First-principles data

hexagonal YbKS$_{2}$ [P6$_{3}$/mmc] was studied in DD-PBE0 (remark: 4f levels left out), where its computed band gap equals 3.75 eV.